Simulation summary

Formula & Space group & Method & Remark & Shortest center-to-vertex distance in the Cr coordination polyhedron [Å] & Longest Cr–X distance (X = first-shell neighbor) [Å] \\
\hline
Cr2Fe5Pd3 & P2/m & DFT-r2SCAN & doubtful & 2.562 & 2.716 \\
C$_{3}$H$_{6}$CrN$_{2}$O$_{6}$ & P2$_{1}$/m, #11 & r2SCAN+rVV10 & - & 1.561 & 1.561 \\
Cr$_{7}$Ga$_{3}$ & C2/m, #12 & DFT-PBEsol & doubtful & 2.380 & 3.162 \\
CrPTe3 & C2/m & rev-vdW-DF2 & - & 2.712 & 2.715 \\